DFT results

monoclinic Cl6HOsTl [Cm, no. 8] | r2SCAN+rVV10 | average QTAIM charge of Tl: 0.80 e | average QTAIM charge of Os: 1.51 e | average QTAIM charge of H: 0.42 e | average QTAIM charge of Cl: -0.45 e
triclinic strontium magnesium tungsten oxide Sr6MgW4O18 [P1, no. 1] | r2SCAN+U | net magnetization: 0.00 μ_B/atom
Bi5O7I [Ibca] | r2SCAN+rVV10 | energy above the convex hull: 0.0 meV per atom | cohesive energy Ec: 3.94 eV per atom | density: 8.57 g/cm3 | E_form (SOC): -1.156 eV per atom
C14 Laves phase Re2Tm | DFT (r2SCAN) | interband ε2 at 0.5 eV: 67 | interband ε2 at 0.75 eV: 64 | interband ε2 at 1 eV: 48 | interband ε2 at 1.25 eV: 46 | interband ε2 at 1.5 eV: 42 | interband ε2 at 2 eV: 29
monoclinic yttrium bismuth sulfide YBi3S6 [P2_1/m, no. 11] | hybrid DFT (HSE06) | calculated smallest direct band-gap energy Eg,dir: 2.00 eV | calculated band-gap energy (incl. SOC): 1.21 eV | calculated Eg^dir (with SOC): 1.39 eV
La2FeGaO6 [P21/c] | r2SCAN+U | elastic constant C46: 2.7 GPa
CaY5Mg6 [Immm] | DFT (r2SCAN) (remark: metallic, and in good metals electrons carry most of the heat) | K/G: 1.64 | vl: 4.91 km/s | sound velocity vT (shear mode): 2.85 km/s | average sound velocity: 3.16 km/s | θ_Debye: 309 K | κ_min: 0.64 W/mK
Ta2CoB2 [P4/mbm] | DFT (r2SCAN) | magnitude of the Co quadrupole coupling constant: 14.2 MHz | highest Co NQR frequency: 3.05 MHz | principal component of the electric field gradient at the boron site: -0.37 ×10²¹ V/m² | B-site field-gradient asymmetry parameter: 0.71 | magnitude of the B quadrupole coupling constant: 0.364 MHz | highest B NQR frequency: 0.196 MHz